Simulation summary

r²SCAN+rVV10 predicts that Se3Ti (P21/m, No. 11) (element: Mg) has an average binding energy of interstitial Mg of 2.52 eV, a mean magnesium intercalation potential of 1.26 V, a relative volume change on filling with magnesium of 27.5 % and an energy above the convex hull of competing phases when fully loaded with magnesium of 94 meV per atom.

r²SCAN+rVV10 predicts that MnSe6Ti2 (P-31m, No. 162) (element: Mg) has an average binding energy of interstitial Mg of 2.32 eV, a mean magnesium intercalation potential of 1.16 V, a relative volume change on filling with magnesium of 12.0 %, a magnesium uptake in atoms per formula unit of 1 and an energy above the convex hull of competing phases when fully loaded with magnesium of 62 meV per atom.